DFT results

InP, Ru_{In}, spin magnetic moments of 0 and 1 μB in charge states +1 and 0, respectively by DD-r²SCAN (remark: from an extrapolated curve; such barriers missed their lab check, and real ones can be far lower) => classical capture barrier from the configuration-coordinate curves (electron capture at charge +1) 0.23 eV
diamond cubic Si (space group Fd-3m), Sn on Si's site next to interstitial C, net spin 1 μB at charge +1 and 0 μB at charge 0 by HSE06 (remark: from an extrapolated curve; such barriers missed their lab check, and real ones can be far lower) => classical capture barrier from the configuration-coordinate curves (electron capture at charge +1) 1.28 eV
GaN, O_{N}-Vac_{N}, M_tot = 0 μ_B at q = +2, M_tot = 1 μ_B at q = +1, metastable state at q = +2 by DD-r²SCAN (remark: the pair isn't bound at some charges; from an extrapolated curve; such barriers missed their lab check, and real ones can be far lower) => classical capture barrier from the configuration-coordinate curves (electron capture at charge +2) 0.04 eV
monoclinic ZrO2 (space group P21/c), Tc on Zr's site, net spin 2 μB at charge +1 and 3 μB at charge 0 by DD-r²SCAN (remark: from an extrapolated curve; such barriers missed their lab check, and real ones can be far lower) => classical capture barrier from the configuration-coordinate curves (electron capture at charge +1) 1.29 eV
monoclinic HfO2 (space group P21/c), N on O's site next to a vacancy of O, on the O site with 3 Hf neighbours at a mean 2.08 Å and the O site with 3 Hf neighbours at a mean 2.08 Å, net spin 1 μB at charge +2 and 0 μB at charge +1, in a metastable form at charge +1 by HSE06 (remark: one charge is never the lowest (negative U); the host also self-traps holes; such barriers missed their lab check, and real ones can be far lower) => classical capture barrier from the configuration-coordinate curves (hole capture at charge +1) 0.11 eV, Marcus capture barrier (hole capture at charge +1) 0.09 eV
sapphire (Al2O3), F_{O}-Vac_{O}, spin magnetic moments of 0 and 1 μB in charge states -1 and -2, respectively by HISS (remark: the same atoms are lower as another defect; such barriers missed their lab check, and real ones can be far lower) => classical capture barrier from the configuration-coordinate curves (electron capture at charge -1) 0.10 eV, Marcus capture barrier (electron capture at charge -1) 0.10 eV
GaP, Pd_{Ga}, spin magnetic moments of 1 and 0 μB in charge states -2 and -3, respectively by r2SCAN (remark: such barriers missed their lab check, and real ones can be far lower) => classical capture barrier from the configuration-coordinate curves (electron capture at charge -2) 0.00 eV, Marcus capture barrier (electron capture at charge -2) 0.00 eV
4H-SiC (space group No. 186), Vac_{Si}-F_{i}, Si(h) site, total magnetization 0 μ_B (q = +1) and 1 μ_B (q = 0) by r2SCAN (remark: the same atoms are lower as another defect; the spin is unsure; such barriers missed their lab check, and real ones can be far lower) => classical capture barrier from the configuration-coordinate curves (hole capture at charge 0) 0.04 eV, Marcus capture barrier (hole capture at charge 0) 0.04 eV
2H-WSe2 (space group P63/mmc), Cl on Se's site, net spin 0 μB at charge +1 and 1 μB at charge 0 by DD-r²SCAN (remark: from an extrapolated curve; such barriers missed their lab check, and real ones can be far lower) => classical capture barrier from the configuration-coordinate curves (electron capture at charge +1) 0.01 eV
HfZrO4 (space group Pc), Ta on Hf's site, net spin 0 μB at charge +1 and 1 μB at charge 0 by HISS (remark: such barriers missed their lab check, and real ones can be far lower) => classical capture barrier from the configuration-coordinate curves (electron capture at charge +1) 0.04 eV, Marcus capture barrier (electron capture at charge +1) 0.03 eV
zinc-blende BN, Mg_{B}, spin magnetic moments of 1 and 0 μB in charge states 0 and -1, respectively by r2SCAN (remark: depends on the cell's size; from an extrapolated curve; such barriers missed their lab check, and real ones can be far lower) => classical capture barrier from the configuration-coordinate curves (hole capture at charge -1) 0.04 eV
β-Ga2O3, Ti_{Ga}-Vac_{O}, Ga site: 6-fold O coordination, mean distance 2.00 Å, O site: 4-fold Ga coordination, mean distance 2.01 Å, net moment 0 μB (q = +3) and 1 μB (q = +2) by HISS (remark: one charge is never the lowest (negative U); the pair isn't bound at some charges; the host also self-traps holes; such barriers missed their lab check, and real ones can be far lower) => classical capture barrier from the configuration-coordinate curves (hole capture at charge +2) 0.88 eV, Marcus capture barrier (hole capture at charge +2) 0.75 eV
Ge, Bi_{Ge}-S_{Ge}, spin magnetic moments of 1 and 0 μB in charge states 0 and -1, respectively by HSE06 (remark: it has rearranged away from the named sites; one charge is never the lowest (negative U); the carrier changes its orbital on the way; from an extrapolated curve; such barriers missed their lab check, and real ones can be far lower) => classical capture barrier from the configuration-coordinate curves (electron capture at charge 0) 0.04 eV, Marcus capture barrier (electron capture at charge 0) 0.03 eV, Marcus capture barrier (hole capture at charge -1) 0.07 eV
zircon-type ZrSiO4, H_{i}, M_tot = 1 μ_B at q = 0, M_tot = 0 μ_B at q = -1, metastable state at q = 0 by DD-r²SCAN (remark: one charge is never the lowest (negative U); one vibration describes it poorly; such barriers missed their lab check, and real ones can be far lower) => classical capture barrier from the configuration-coordinate curves (electron capture at charge 0) 0.08 eV, Marcus capture barrier (electron capture at charge 0) 0.14 eV, classical capture barrier from the configuration-coordinate curves (hole capture at charge -1) 1.27 eV, Marcus capture barrier (hole capture at charge -1) 0.32 eV
rutile TiO2 (space group P42/mnm), Ga on Ti's site, net spin 1 μB at charge 0 and 0 μB at charge -1 by DD-r²SCAN (remark: depends on the cell's size; the host also self-traps holes; from an extrapolated curve; such barriers missed their lab check, and real ones can be far lower) => classical capture barrier from the configuration-coordinate curves (hole capture at charge -1) 0.15 eV, Marcus capture barrier (hole capture at charge -1) 0.16 eV
α-quartz SiO2 (space group P3221), Zr on Si's site next to interstitial H, net spin 1 μB at charge 0 and 0 μB at charge -1, in a metastable form at charge -1 by HSE06 (remark: one charge is never the lowest (negative U); one vibration describes it poorly; such barriers missed their lab check, and real ones can be far lower) => classical capture barrier from the configuration-coordinate curves (electron capture at charge 0) 0.15 eV, Marcus capture barrier (electron capture at charge 0) 0.03 eV, Marcus capture barrier (hole capture at charge -1) 0.57 eV
rutile SnO2, Vac_{Sn}, M_tot = 0 μ_B at q = 0, M_tot = 1 μ_B at q = -1, metastable state at q = 0 by HSE06 (remark: the same atoms are lower as another defect; one vibration describes it poorly; from an extrapolated curve; such barriers missed their lab check, and real ones can be far lower) => classical capture barrier from the configuration-coordinate curves (hole capture at charge -1) 0.07 eV
zinc-blende GaAs (space group F-43m), O on As's site next to a vacancy of As, net spin 0 μB at charge 0 and 1 μB at charge -1 by HSE06 (remark: one charge is never the lowest (negative U); the same atoms are lower as another defect; from an extrapolated curve; such barriers missed their lab check, and real ones can be far lower) => classical capture barrier from the configuration-coordinate curves (hole capture at charge -1) 0.60 eV
C-type Sc2O3, Vac_{Sc}, 6-fold O-coordinated Sc site, mean distance 2.12 Å, total magnetic moment 1 μB for q = -2 and 0 μB for q = -3 by HISS (remark: one charge is never the lowest (negative U); such barriers missed their lab check, and real ones can be far lower) => classical capture barrier from the configuration-coordinate curves (electron capture at charge -2) 1.68 eV, Marcus capture barrier (electron capture at charge -2) 1.62 eV, Marcus capture barrier (hole capture at charge -3) 0.07 eV
beta-Si3N4 (space group P63/m), O on N's site next to interstitial H, on the N site with 3 Si neighbours at a mean 1.74 Å, net spin 1 μB at charge -1 and 0 μB at charge -2, in a metastable form at charge -1 by r2SCAN (remark: one charge is never the lowest (negative U); it has rearranged away from the named sites; the pair isn't bound at some charges; one vibration describes it poorly; such barriers missed their lab check, and real ones can be far lower) => classical capture barrier from the configuration-coordinate curves (electron capture at charge -1) 0.09 eV, Marcus capture barrier (electron capture at charge -1) 0.01 eV, classical capture barrier from the configuration-coordinate curves (hole capture at charge -2) 1.47 eV, Marcus capture barrier (hole capture at charge -2) 0.32 eV
AlN, Sr_{Al}, spin magnetic moments of 2 and 1 μB in charge states +1 and 0, respectively by HSE06 (remark: the carrier changes its orbital on the way; from an extrapolated curve; such barriers missed their lab check, and real ones can be far lower) => classical capture barrier from the configuration-coordinate curves (hole capture at charge 0) 0.00 eV
wurtzite ZnO (space group P63mc), Re on Zn's site, net spin 1 μB at charge +4 and 2 μB at charge +3 by HSE06 (remark: an unsure charge correction; the carrier changes its orbital on the way; from an extrapolated curve; such barriers missed their lab check, and real ones can be far lower) => classical capture barrier from the configuration-coordinate curves (electron capture at charge +4) 0.48 eV